formula & space group & method & V/N [Å³ per atom] \\
\hline
GaCuPt2 & P4/mmm & r²SCAN & 14.0 \\